## Sn4InAg3Ca2 [P-4m2]
r2SCAN meta-GGA results
absolute value of the nuclear quadrupole coupling constant of indium: 84.4 MHz
frequency of the uppermost In NQR line: 14.1 MHz

## CuP4Se4I [Cmce]
r2SCAN+rVV10 results
absolute value of the nuclear quadrupole coupling constant of iodine: 511 MHz
frequency of the uppermost I NQR line: 138 MHz

## MnCa2BaCl8 [P2/m]
r2SCAN+U+rVV10 results
absolute value of the nuclear quadrupole coupling constant of calcium: 1.11 MHz
frequency of the uppermost Ca NQR line: 0.238 MHz
zz component of the Mn electric-field-gradient tensor in its principal axis system: 2.35 ×10²¹ V/m²
Mn-site field-gradient asymmetry parameter: 0.32
absolute value of the nuclear quadrupole coupling constant of manganese: 18.7 MHz
frequency of the uppermost Mn NQR line: 5.51 MHz

## CaScTiIr2 [I-4m2]
r2SCAN meta-GGA results
absolute value of the nuclear quadrupole coupling constant of scandium: 14.8 MHz
frequency of the uppermost Sc NQR line: 3.17 MHz
zz component of the Ti electric-field-gradient tensor in its principal axis system: 2.27 ×10²¹ V/m²
Ti-site field-gradient asymmetry parameter: 0.00
absolute value of the nuclear quadrupole coupling constant of titanium: 13.6 MHz
frequency of the uppermost Ti NQR line: 2.90 MHz

## RuCoLaGe2 [I-4m2]
r2SCAN meta-GGA results
absolute value of the nuclear quadrupole coupling constant of cobalt: 22.0 MHz
frequency of the uppermost Co NQR line: 4.72 MHz
zz component of the Ru electric-field-gradient tensor in its principal axis system: -0.89 ×10²¹ V/m²
Ru-site field-gradient asymmetry parameter: 0.00
absolute value of the nuclear quadrupole coupling constant of ruthenium: 9.91 MHz
frequency of the uppermost Ru NQR line: 2.97 MHz

## GaPt6Mn [P4/mmm]
r2SCAN meta-GGA results
absolute value of the nuclear quadrupole coupling constant of gallium: 1.08 MHz
frequency of the uppermost Ga NQR line: 0.541 MHz

## SnCu2Hf2 [P4/mbm]
r2SCAN meta-GGA results
absolute value of the nuclear quadrupole coupling constant of copper: 27.3 MHz
frequency of the uppermost Cu NQR line: 15.3 MHz
zz component of the Sn electric-field-gradient tensor in its principal axis system: 1.57 ×10²¹ V/m²
Sn-site field-gradient asymmetry parameter: 0.00

## Nb2HfC3 [Immm]
r2SCAN meta-GGA results
absolute value of the nuclear quadrupole coupling constant of niobium: 6.12 MHz
frequency of the uppermost Nb NQR line: 1.02 MHz